First-principles data

With r²SCAN+rVV10, we obtain for BrI3Te (space group Pmn2_1) a band centre from the valence band top (filled shells, Br 4p) of -1.96 eV. With r²SCAN, we obtain for Mg6S8Zr (space group Fm-3m) a mean electron mass of 0.98 electron masses.